DFT results

Compound & System & Functional & Remark & Relative energy vs. 0.833 rutile TiO$_{2}$ + 0.167 rutile GeO$_{2}$ [meV per formula unit] \\
\hline
TiO$_{2}$/GeO$_{2}$ superlattice (rutile phase, (001) stacking) & 5/1 cation-layer stacking, stress-free & HSE06 on r2SCAN+rVV10 geometries & not checked against measurements & 42.2 \\